DFT results

the study of a defect (r2SCAN, against HSE06's band edges) predicts that Nb on W's site in KBiW2O8 in C2/c has a peak position of the acceptor luminescence band of 1.80 eV.

the study of a defect (r2SCAN, against HSE06's band edges, with one trapped carrier's self-interaction removed) predicts that substitutional germanium on the arsenic site in Cs$_{2}$ThAs$_{2}$O$_{8}$ in I4$_{1}$/amd, tetragonal has a peak position of the acceptor luminescence band of 2.07 eV and a ΔH$_{f}$ of the defect at E$_{F}$ = E$_{VBM}$ + E$_{g}$/2 in its most favorable growth limit of 0.95 eV.

the study of a defect (r2SCAN, against HSE06's band edges, with one trapped carrier's self-interaction removed) gives substitutional silicon on the vanadium site in V$_{3}$RhAl$_{2}$O$_{12}$ in C2/m, monoclinic a peak position of the acceptor luminescence band of 1.61 eV and a classical barrier for nonradiative carrier capture of 0.64 eV.

the study of a defect (r2SCAN, against HSE06's band edges, with one trapped carrier's self-interaction removed) predicts that substitutional niobium on the tungsten site in W$_{2}$CuBiO$_{8}$ in C2/c, monoclinic has a peak position of the acceptor luminescence band of 1.53 eV and a classical barrier for nonradiative carrier capture of 0.85 eV.